Computed values

crystal & system & theory & internuclear distance of the scissile In–N bond to the leaving group [Å] & magnitude of the imaginary vibrational frequency [cm^-1] \\
\hline
transition state for acid hydrolysis of the In-N bond of In(OH)F(H2O)-NHIn(OH)2(H2O) (an InN cluster model) by H3O⁺ in water & 3 further explicit waters, etchant at 1 mol/L, hydrolysis; at this point: In-N breaks and H transfer & B3LYP-D4/C-PCM & 3.015 & 149 \\